Computed values

rev-vdW-DF2 predicts that Sn4Ge4SeS3Te4 (Cm) has an E_form of -0.28 eV per atom. LDA gives a 2D sheet of ordered ReS0.5Se1.5 (P-1) (thickness 1 layer) (remark: doubtful: it includes the strain energy of another functional's geometry) an E_form of -0.47 eV per atom. r2SCAN gives Ni2Ge (P-62m) an E_form of -0.28 eV per atom. Experimentally, Ni2Ge (Pnma) has a formation enthalpy of -111 kJ/mol. r2SCAN gives Cu2AgPd3 (P-3m1) an E_form of -0.08 eV per atom. LDA+SOC predicts that pyrite PdSe2 (remark: doubtful: it includes the strain energy of another functional's geometry) has an E_form of -0.30 eV per atom. SevenNet-0 (machine-learned potential) predicts that Sn7TiO16 (C2) has an E_form of -1.84 eV per atom. HSE06 predicts that TlHgKTe (F-43m) has an E_form of -0.53 eV per atom. r2SCAN gives Mo2As3 (C2/m) an E_form of -0.31 eV per atom. LDA gives Zn2Ag8Sc (C2/m) (remark: doubtful: it includes the strain energy of another functional's geometry) an E_form of -0.10 eV per atom. PBEsol gives Mg2Ba2AsPH2 (P31m) an E_form of -0.85 eV per atom. BEEF-vdW predicts that HfTiNbTe6 (Cm) has an E_form of -0.60 eV per atom. r2SCAN gives ordered Zr0.5Ti0.5As (R3m) an E_form of -1.12 eV per atom. LDA predicts that Pb6SnSe2Te5 (I4mm) (remark: doubtful: it includes the strain energy of another functional's geometry) has an E_form of -0.36 eV per atom. HSE06 gives Rh3Ir (I4/mmm) (remark: doubtful: it includes the strain energy of another functional's geometry) an E_form of -0.01 eV per atom. PET-OMat-S (machine-learned potential) gives IrRuMnGe (F-43m) an E_form of -0.25 eV per atom. WC gives Sn4NiLa2 (Amm2) (remark: doubtful: it includes the strain energy of another functional's geometry) an E_form of -0.67 eV per atom. HSE06 predicts that YPd5Sn (P4/mmm) has an E_form of -0.91 eV per atom. PET-OMat-S (machine-learned potential) predicts that Sb8Se5STe6 (Cm) (remark: doubtful: it includes the strain energy of another functional's geometry) has an E_form of -0.15 eV per atom. HSE06 gives Al3NiNb2 (P63/mmc) (remark: doubtful: it includes the strain energy of another functional's geometry) an E_form of -0.59 eV per atom. PET-OMat-S (machine-learned potential) predicts that Ag2CaS2 (P-3m1) has an E_form of -0.88 eV per atom. r2SCAN+SOC predicts that La5RuTe4 (I4/m) (remark: doubtful: it includes the strain energy of another functional's geometry) has an E_form of -1.53 eV per atom. WC predicts that Sn2Pb3S3TeSe (Cm) (remark: doubtful: it includes the strain energy of another functional's geometry) has an E_form of -0.54 eV per atom. PBEsol predicts that Zr6HfSc (Amm2) has an E_form of -0.02 eV per atom. r2SCAN gives Al5InP3As3 (P3m1) an E_form of -0.30 eV per atom.